DFT results

| compound | space group | case | method | energy of substitution [eV] |
|---|---|---|---|---|
| Cd4S3Se | Pmn21, orthorhombic | substitutional Al on the Cd site (Al_Cd) (site 1 of 3), 1 in 16 | r²SCAN | 0.1 |